Calculated properties

| crystal | space group | system | functional | remark | surface energy σ [J/m²] | experimental value |
|---|---|---|---|---|---|---|
| americium(III) chloride(0001) slab | P63/m | 8.2-Å-thick slab | LDA+U | doubtful: it includes the strain energy of another functional's geometry | 0.35 | - |
| Ti5Pd3(110) slab | P4/mmm | 6.1-Å-thick slab | GGA-PBEsol | - | 2.12 | - |
| Sr2ScBiO6(010) slab | P21/c | 11.6-Å-thick slab | SCAN+rVV10 | doubtful: it includes the strain energy of another functional's geometry | 1.45 | - |
| Li3LaAs2(10-10) slab | P-3m1 | 18.7-Å-thick slab | GGA-PBEsol | - | 1.18 | - |
| ZrAuZn2(110) slab | Fm-3m | 9.0-Å-thick slab | HSE | doubtful: it includes the strain energy of another functional's geometry | 1.08 | - |
| gold(0001) slab | R-3m | 14.3-Å-thick slab | PET-MAD-S 1.6 (machine-learned potential) | - | 0.76 | Au (fcc, Fm-3m): mean surface energy 1.4 J/m² |
| Sc2HfGe2(100) slab | P4/mbm | 7.1-Å-thick slab | HSE | doubtful: it includes the strain energy of another functional's geometry | 1.95 | - |
| Zn3SeTe2(010) slab | Cc | 18.8-Å-thick slab | Stillinger-Weber (force field) | - | 0.80 | - |